[HISS] fluorine interstitial (F_i) in a-In-Ga-Zn-O with In:Ga:Zn = 1:1:2, site where it relaxes to a fluoride ion in the -1 charge state, F coordinated to Ga (1.91 Å) and In (2.22 Å), Fermi level at the CBM, relative to ½F2 (remark: a learned potential made the glass; not checked against measurements; one site in one model; includes a lasting rearrangement of the glass): formation energy at charge -1 = -3.79 eV
[r²SCAN on r²SCAN+rVV10 geometries] bare (0001)-oriented cobalt surface, surface Co atom (bonded to 9 Co, and to Br of the adsorbate; level with the adsorbate-free surface's top heavy atom; one of 8 alike) beside reacted SiBr4 (split into BrSi (on Co) and 3 × Br (on Co)), θ = 1.19 nm⁻² (remark: other products may be lower): Bader effective charge of cobalt in the ground state = 0.09 e, final-state Bader charge of Co, including the core-hole charge = -0.02 e, spin magnetic moment localised on the cobalt site in the ground state (GS) = 1.84 μB, local spin moment of Co in the presence of the core hole = 0.51 μB, range (max − min) of Co 2p3/2 shifts over like atoms in the initial-state approximation = 0.07 eV
[harmonic transition-state theory on r²SCAN+rVV10//rev-vdW-DF2] Si3H8* dissociation to SiH3SiHSiH3* and H* on N(CH3)2-precovered (3.7 nm⁻²), Si-terminated C54-TiSi2(111), slab cell with a surface area of 1.36 nm² (remark: the same calculation in rev-vdW-DF2 missed its lab check on clean surfaces' barriers; the layer rearranges into a higher form than its reference, and a lower one may exist; any barrier to entering the layer is left out): log10 of the probability of reaction per impinging gas molecule at 300 °C, provided the layer does not block it = -6.8
[RPBE//rev-vdW-DF2] Ni(CH2CHCH2)(ads) → Ni(ads) + CH2CHCH2(ads) on Ni(111): activation energy from the adsorbed reactant = 0.90 eV
[ωB97M-V/SMD//B3LYP-D4] the aqueous cleavage of the Zn-O bond of Zn(OH)(H2O)2-OZn(OH)(H2O)2 (a cluster model of an oxide of In, Ga, Zn or Sn, such as IGZO or ITO) by HF2⁻, 3 further explicit waters, etchant at 1 mol/L, a path on which the metal first binds the new group (remark: this method missed its lab check; includes the metal's uptake of water; the metal may hold too few waters; forms with a further bridge, which can be much lower, were left out): first-intermediate electronic energy (after the metal binds a new group other than water, before bond cleavage) referenced to the reactants at infinite separation = -126.1 kJ/mol, second-transition-state electronic energy ΔE measured from the isolated reactants (Zn–F bond making) = -97.6 kJ/mol, electronic energy change from separated reactants to the second intermediate, in which the metal has gained a ligand other than water and the bond is still intact = -118.9 kJ/mol, electronic energy of the third transition state relative to the separated reactants (Zn-O forms and Zn-O breaks) = -79.7 kJ/mol
[HSE06] hexagonal La2O3, (Sr_La + F_O) complex, charge +1, spin 1/2, on the O site with 6 La at a mean 2.73 Å, about C1 symmetry, nucleus: Sr with 6 O at 2.38 to 2.83 Å and 1 F at 2.82 Å, part of the defect, 2.83 Å from the atom with the most spin (remark: a lower, rearranged state exists; the isotropic part lacks core polarization): isotropic ⁸⁷Sr hyperfine coupling constant = 3.98 MHz, axial part (A∥ − A_iso)/2 of the ⁸⁷Sr hyperfine interaction = -0.74 MHz
[harmonic transition-state theory on rev-vdW-DF2] reaction Hf(MeCp)2(NH)* + H* → Hf(MeCp)(NH)* + MeCpH* on Hf/N-terminated HfN(100), MeCpH: 1-methylcyclopentadiene (remark: this method missed its lab check on barriers; the barrier may be far too high, as the path may not begin at the reactant's lowest pose; only an estimate, as no saddle converged): log₁₀(k_−1/s⁻¹), reverse step, per site with θ = 1 for each reacting adsorbate, T = 300 °C = 4.8
[PBEsol] polar orthorhombic ZrO2 (space group Pca2_1) with 3.12% of the cations replaced by Al and 1.56% of the anions replaced by Cl, zero stress, single Zr31AlO63Cl SQS, single domain, axis 1 ∥ long axis, axis 3 ∥ P (fluorite reference) (remark: not checked against measurements): piezoelectric coefficient e33 = -1.74 C m⁻², piezoelectric coefficient e31 = -1.93 C m⁻², piezoelectric coefficient e32 = -1.98 C m⁻², piezoelectric coefficient e15 = -0.33 C m⁻², piezoelectric coefficient e24 = 0.73 C m⁻²
[HSE06] 4H-SiC (space group #186), (C_Si + C_Si) complex, 4H polytype, charge +1, spin 1/2, on the quasi-cubic site of Si and the quasi-cubic site of Si, about C1 symmetry, nucleus: Si with 4 C at 1.86 to 1.91 Å, 1.91 Å from the atom with the most spin (remark: the isotropic part lacks core polarization): isotropic hyperfine constant a(²⁹Si) = 31.9 MHz, axial component b of the ²⁹Si hyperfine tensor (A∥ = a + 2b) = 1.59 MHz
[r²SCAN ΔSCF on r²SCAN+rVV10 geometries] clean (0001) surface of β-Si3N4, F atom (bonded to Si; the higher in binding energy of 2 such) of intact adsorbed SiF4, θ = 0.67 nm⁻² (remark: its lab check passed, but had no case like this; the surface is metastable, as it has a lower form; partly dissociated, with a bond stretched by over 18%; at best metastable, as a reacted form is lower): F 1s binding energy (referenced to the vacuum level of the adsorbate-free surface, calibrated to one measured line) = 693.37 eV
[rev-vdW-DF2] adsorbed B2H6 on bare Pd(111), adsorbed without dissociation, 0.95/nm² (remark: at best metastable, as a reacted form is lower in r2SCAN+rVV10): minimum H-Pd distance between adsorbate H and surface Pd = 1.80 Å
[r2SCAN] cubic ordered Mg0.25Zn0.75Se (space group #215), Ir_Mg defect, alloy with an ordered atomic arrangement: Bader charge on Ir for defect charge state q = +3 = 0.34 e, Bader charge on Ir for defect charge state q = +2 = 0.33 e, Bader charge on Ir for defect charge state q = +1 = 0.29 e, Bader charge on Ir for defect charge state q = 0 = 0.24 e, Bader charge on Ir for defect charge state q = -1 = 0.02 e